Computed values

## RhGaSn3 (C2/m)
r²SCAN results
mean Bader charge on rhodium atoms: -1.01 e
mean Bader charge on gallium atoms: 0.31 e
mean Bader charge on tin atoms: 0.23 e

## Ag6InGa (R-3)
r²SCAN results
imaginary part of the interband dielectric function at 0.5 eV: 76
imaginary part of the interband dielectric function at 0.75 eV: 84
imaginary part of the interband dielectric function at 1 eV: 57
imaginary part of the interband dielectric function at 1.25 eV: 34
imaginary part of the interband dielectric function at 1.5 eV: 23
imaginary part of the interband dielectric function at 2 eV: 13

## CsMnInCl4 (P21/m)
r2SCAN+U+rVV10 results
a-axis electron effective mass: 0.61 mₑ
m_e* along b: 1.0 mₑ
electron effective mass perpendicular to the ab plane: 12 mₑ

## CoFeF4 (Pnc2)
r2SCAN+U results
electron density-of-states effective mass: 31 mₑ
N_C (300 K): 4.3e+21 cm⁻³
CB1–CB2 separation within the CBM spin channel: 0.23 eV
hole effective mass m_h*: 42 mₑ
valence-band density-of-states effective mass: 26 mₑ
N_V (300 K): 3.2e+21 cm⁻³

## K2Cu2(SO4)3 (P212121)
HSE06 results
max. abs. magnetic moment per Cu atom (within atomic spheres): 0.79 μB

## SrFeGe2 (P21/m)
r²SCAN results
formation energy per atom: -0.32 eV/atom

## Ba5SbP2 (I4/mcm)
r2SCAN+rVV10 results
Ba 5p orbital occupancy per atom: 6.0
barycentre of the filled part of the Ba 5p band referenced to the Fermi energy: -14.38 eV
Sb 5s orbital occupancy per atom: 1.8
barycentre of the filled part of the Sb 5s band referenced to the Fermi energy: -8.82 eV
Sb 5p orbital occupancy per atom: 4.9
barycentre of the filled part of the Sb 5p band referenced to the Fermi energy: -2.01 eV

## Y3RhPt2ZnIn2 (Amm2)
r²SCAN results
formation energy per atom: -1.00 eV/atom

## Ac4N2Te2Se (C2/m)
r2SCAN + spin-orbit coupling results
SOC-induced valence-band spin splitting: 0.00 meV
valence-band linear Rashba/Dresselhaus spin-splitting coefficient: 0.00 eV Å
CB spin splitting: 0.00 meV
linear spin-splitting coefficient of the conduction band: 0.00 eV Å

## BaAu6Si2 (P4/mmm)
r²SCAN results
D(E_F) with spin-orbit interaction: 0.25 per eV per atom

## TaNbCo6 (Pmm2)
r²SCAN results
maximum spin moment within an atomic sphere: 1.68 μB

## Sc3RuGa3Sn2 (P-62m)
r²SCAN results
formation energy per atom: -0.61 eV/atom